HSE gives N replacing O, plus added H, near the interface of an amorphous SiO$_{2}$ layer on amorphous InGaZnO$_{4}$ (3.0 Å into the amorphous InGaZnO4 from interface 1) (remark: one site in one model; the passivant doesn't stay bonded at the defect; not checked against measurements) a dissociation energy for release of a free H atom, defect charge q = 0 in both initial and final states of 4.38 eV and a hydrogen binding energy (positive when bound, relative to the free atom) for E$_{F}$ at the bottom of the conduction band of amorphous InGaZnO$_{4}$ of 3.50 eV. r²SCAN gives indium(III) arsenide (InAs) [F$\bar{4}$3m] (under a constant hydrostatic tension of 2 GPa, in tension along [111], other stresses relaxed, stress and strain counted from the hydrostatic state) a separation of the indium–arsenic neighbours most extended by the load at 0% applied tensile strain of 2.679 Å, a separation of the indium–arsenic neighbours most extended by the load at 1% applied tensile strain of 2.694 Å, a separation of the indium–arsenic neighbours most extended by the load at 2.5% applied tensile strain of 2.719 Å, a separation of the indium–arsenic neighbours most extended by the load at 5% applied tensile strain of 2.765 Å, a separation of the indium–arsenic neighbours most extended by the load at 7.5% applied tensile strain of 2.821 Å and a separation of the indium–arsenic neighbours most extended by the load at 10% applied tensile strain of 2.886 Å. RPBE//r2SCAN+rVV10 predicts that the etch step CH2F2(g) → CH2F (on 1 As) + F (on 1 Ga) (CH2F2 breaking its C-F bond) on bare In0.5Ga0.5As(110) (1.46 nm² cell) (remark: not checked against measurements; the alloy is an ordered stand-in) has an adsorption energy E$_{ads}$ before reaction (negative = exothermic) of 0.07 eV and an energy change on forming the product from the separated reactants of -0.43 eV. r²SCAN gives interstitial Cu at the threading screw (c-type) dislocation in zinc(II) oxide (ZnO) [P6$_{3}$mc] (Burgers vector [0001], line along [0001], lowest core structure found, one defect per 10.4 Å of line) (remark: this method missed its lab check in Si) a defect–dislocation binding energy at E$_{F}$ = E$_{V}$ + 0.1 eV, positive for attraction of 2.79 eV and a defect–dislocation binding energy at E$_{F}$ = E$_{V}$ + 1.17 eV, positive for attraction of 2.66 eV. DD-PBE0 on r2SCAN+rVV10 geometries predicts that RP-structured Ba$_{4}$Ti$_{3}$O$_{10}$ ((001) film at +2% biaxial strain, space group Fmm2) (remark: not checked against measurements) has a calculated E$_{g}$ of 4.19 eV. LAK predicts that Ti on Zr's site in a stack of amorphous ZrO2 between TiN(001) electrodes with 5.2 more O per nm² (2.3 Å from the electrode's outer plane at interface 1, at a site bonded to 1 N + 6 O, 8.6×10¹³ per cm²) (remark: one site in one model; includes a wider rearrangement of the stack; only its sign was checked against measurements) has a ΔΦ$_{B}$,n (> 0 when the effective work function increases) of 0.03 eV. r²SCAN predicts that N on O's site next to S on O's site in monoclinic HfO2 [P21/c] (charge +1, at a 3-fold site of O, C1 symmetry, local vibrational mode: the only one) (remark: its lab check passed, but had no case like this; may lie within the host's longitudinal optical band) has a harmonic wavenumber of 844 1/cm and a harmonic vibrational wavenumber after ³²S → ³⁴S isotopic substitution at the S atom of the defect of 841 1/cm. HSE06-D3(BJ)//r2SCAN+rVV10 predicts that the etch step (*N)3SiF + HF(g) + HF(g) → (*N)2SiF2 + *NH + HF(g) (HF breaking the Si-N back bond, with a second HF as the proton's relay) on amorphous Si3N4 with 4.3 NH2 and 4.3 NH per nm² (at the Si that starts bonded to F at 1.60, N at 1.73, N at 1.76 and N at 1.78 Å, whose 1.78 Å bond breaks, 1.16 nm² cell) (remark: not checked against measurements; a proton is already shared or passed in the adsorbed state; one patch of a glass that a learned potential made; one site of one small amorphous model; the surface is metastable, as it has a lower form) has an E(slab with both reactants co-adsorbed) − E(slab) − ΣE(isolated molecules) of -1.50 eV. r2SCAN with semicore states predicts that a Ga atom (bonded to 4 O at 1.80 to 1.91 Å) (the higher in coupling of 2 such) in amorphous mixed oxide of indium, gallium and zinc in the atomic proportions 2:3:1 (defect-free, quenched sample 4) (remark: such values missed their lab check; a learned potential made the glass) has a ⁷¹Ga quadrupolar coupling constant C_Q of -13.2 MHz. r2SCAN+rVV10 gives a bilayer of ZrSSe (S-Zr-Se from the bottom) on GaSe with its upper layer shifted 1/6 of the cell's long diagonal from AbbA AbC stacking (sites lettered from the bottom, anions in capitals, strained to a common lattice, AbbA BcA is at 1/3) (remark: not checked against measurements) a stacking energy relative to AbbA BcA of 43.98 meV per unit cell, an interlayer separation measured between the facing planes of atoms of 3.478 Å and a potential step ΔV (upper minus lower vacuum) of -173.6 mV. harmonic transition-state theory on rev-vdW-DF2 gives the RuH$_{2}$(PF$_{3}$)$_{4}$_ads → RuH$_{2}$(PF$_{3}$)$_{3}$_ads + PF$_{3}$_ads step on the Ru/Si-terminated surface of CsCl-type RuSi(110) (remark: this method missed its lab check on barriers) a log10 of the reactive uptake coefficient per gas-surface collision at T = 300 °C of -0.2. harmonic transition-state theory on RPBE//rev-vdW-DF2 gives the reaction Rh(EtCp)(cod)* → Rh(EtCp)* + cod* on Rh(111) precovered with 1.3 (EtCp) per nm² (1.57 nm² cell, cod: 1,5-cyclooctadiene) (remark: any barrier to entering the layer is left out; DFT didn't follow the whole path; may be too fast, as any rise to the separated fragments isn't counted) a common logarithm of the reaction probability per surface collision from the gas phase at 300 °C, layer blocking not included of -26.2. r2SCAN+rVV10 predicts that tin(IV) sulfide (SnS$_{2}$) [P$\bar{3}$m1] (1T polytype, in shear on (0001) along [2-1-10], other stresses relaxed) (remark: this method missed its lab check; the indices depend on the axes' setting, which may be turned 180° about c from the usual one) has an ideal shear strength (first maximum of the true stress) of 0.44 GPa and a theoretical strength as a fraction of the shear modulus (τ$_{th}$/μ) of 0.045. r2SCAN+rVV10//rev-vdW-DF2 gives the reaction H2* → 2 H* on Si-terminated IrSi(011) (axes b < a < c) precovered with 12.7 H per nm² (1.57 nm² cell) (remark: the same calculation in rev-vdW-DF2 missed its lab check on clean surfaces' barriers; DFT didn't follow the whole path; the clean surface's value is doubtful) a ΔE$_{a}$,app (covered − clean), with gas-phase reference states of -0.30 eV. RPBE gives Co/Zn(0001) (single adatom) (remark: the same calculation in r2SCAN+rVV10 missed its lab check on barriers; the adatom is metastable, as it's lower once it enters or rearranges the surface; functionals disagree on its spin) an activation energy for adatom hopping along the easiest direction of 0.270 eV and an activation barrier for atomic exchange between the adatom and the surface layer of 0.489 eV. PBEsol on rescaled r2SCAN geometries predicts that one O atom captured by the B monovacancy in niobium diboride (NbB$_{2}$) [P6/mmm] (remark: not checked against measurements; the real crystal is probably full of vacancies, unlike this ideal one) has a log₁₀(N$_{vac}$/N$_{host}$) for a trapped O fraction of 0.5 at T = 100 °C of -17.0, a log₁₀(N$_{vac}$/N$_{host}$) for a trapped O fraction of 0.5 at T = 400 °C of -9.9 and a log₁₀(N$_{vac}$/N$_{host}$) for a trapped O fraction of 0.5 at T = 800 °C of -6.6. r2SCAN+rVV10//rev-vdW-DF2 gives the reaction Zn(C2H5)2* → Zn(C2H5)* + C2H5* on Ir(111) precovered with 1.9 hfac per nm² (1.61 nm² cell, hfac: hexafluoroacetylacetonate) (remark: the same calculation in rev-vdW-DF2 missed its lab check on clean surfaces' barriers; the clean surface's cell may differ in width; further bonds break past the saddle) a ΔE$_{a}$,app (covered − clean), with gas-phase reference states of -0.14 eV. PBE0-D3(BJ)//ωB97X-D3(BJ) predicts that the reactant-side complex of the gas-phase abstraction Sc(N(CH$_{3}$)$_{2}$)3 + OH = Sc(CH$_{3}$NCH$_{2}$)(N(CH$_{3}$)$_{2}$)2 + H$_{2}$O (doublet) (remark: not checked against measurements) has an enthalpy change from the free reactants at 298 K of -312.4 kJ/mol. r²SCAN gives polar orthorhombic (Pca21) ZrO$_{2}$ with Sc on 6.25% of the cation sites and Cl on 3.12% of the anion sites (stress-free, one quasi-random Zr30Sc2O62Cl2 cell) (remark: not checked against measurements) an a-axis lattice constant of 5.313 Å, a lattice parameter b of 5.097 Å and a c-axis length of 5.123 Å. scalar-relativistic ωB97M-V gives an isolated neutral Lu–Lu atom pair (lowest electronic state found, classical scattering by the repulsive part of the potential, by centre-of-mass energy) (remark: not checked against measurements) a momentum-transfer cross section at 100 eV of 5.10 Å², a momentum-transfer cross section at 300 eV of 3.37 Å², a momentum-transfer cross section at 1000 eV of 2.05 Å² and a momentum-transfer cross section at 3000 eV of 1.22 Å². rev-vdW-DF2 predicts that an ordered monolayer of the carboxylic acid C8H8O2 (R-COOH → RCOO* + H*, R = benzyl, H* on a surface anion) on adsorbate-free AlN(10$\bar{1}$0) (3.24 molecules per nm², 1 per cell) (remark: this kind of calculation missed its lab check; such tilts were far too large) has a tilt angle of the tails relative to the surface normal of 70 deg. HSE predicts that zinc on the aluminum site near the interface of a-Al$_{2}$O$_{3}$ on a-InGaZnO$_{4}$ (0.9 Å into the amorphous Al2O3 from interface 1, at a site bonded to 4 O) (remark: one site in one model; includes a wider rearrangement of the stack; involves a charge at which the stack's own anions bond to each other; not converged with the cell's size; this method missed its lab check) has an effective correlation energy U (negative for negative-U behavior), charge state 0 of -0.39 eV. r2SCAN+rVV10//rev-vdW-DF2 predicts that the splitting of surface-bound MoI into adsorbed molybdenum and iodine atoms on Si-terminated Mo$_{5}$Si$_{3}$(110) (remark: the same calculation in rev-vdW-DF2 missed its lab check) has an E$_{a}$ from the adsorbed reactant of 1.43 eV. PBE0-D3(BJ)/SMD//B3LYP-D4 with 12 explicit outer waters predicts that the aqueous [NiCl(H$_{2}$O)$_{5}$]²⁺/⁺ couple (remark: the method's mean absolute error on like measurements is 0.19 V) has a standard electrode potential relative to the standard hydrogen electrode (SHE) of 2.59 V.